Computed values

When AsCuILa in P3̄m1, #164 is calculated with r2SCAN, the total magnetic moment per atom is 0.00 μB/atom. We ran r2SCAN+rVV10 on RbAlSiTe4 in I222 and found that its total magnetic moment per atom is 0.00 μB/atom. When sillenite-type bismuth silicon oxide is calculated with r2SCAN, the total magnetic moment per atom is 0.00 μB/atom. When Cu₂LiP₂ in I4/mmm, #139 is calculated with PBE, the total magnetic moment per atom is 0.00 μB/atom. We ran r2SCAN on La₄O₄PoSe in P4/mmm, #123 and found that its total magnetic moment per atom is 0.00 μB/atom. We ran r2SCAN on ordered PbBr₀.₅Cl₁.₅ in P4̄m2, #115 and found that its total magnetic moment per atom is 0.00 μB/atom. When Ag₂F₆RhTl in R3, #146 is calculated with r2SCAN, the total magnetic moment per atom is 0.00 μB/atom. We ran r2SCAN on Cu4SeS in C2221 and found that its total magnetic moment per atom is 0.00 μB/atom. We ran HSE06 on B₂CsO₆Sb in R3̄, #148 and found that its total magnetic moment per atom is 0.00 μB/atom. We ran r2SCAN+rVV10 on LuRhZn₂ in Fm3̄m, #225 and found that its total magnetic moment per atom is 0.00 μB/atom. When Al₂HgO₄ in Fd3̄m, #227 is calculated with r2SCAN+rVV10, the total magnetic moment per atom is 0.00 μB/atom. We ran rev-vdW-DF2 on I₄Sn₂Te₃ in P3̄m1, #164 and found that its total magnetic moment per atom is 0.00 μB/atom. We ran r2SCAN+rVV10 on BaGeAs2 in I-42d and found that its total magnetic moment per atom is 0.00 μB/atom. When CsCuSe in Cmcm, #63 is calculated with r2SCAN+rVV10, the total magnetic moment per atom is 0.00 μB/atom. When Na4H(OH)3 in Cm is calculated with r2SCAN, the total magnetic moment per atom is 0.00 μB/atom. When LuHf2Ru3Si3 in Ima2 is calculated with r2SCAN+rVV10, the total magnetic moment per atom is 0.00 μB/atom.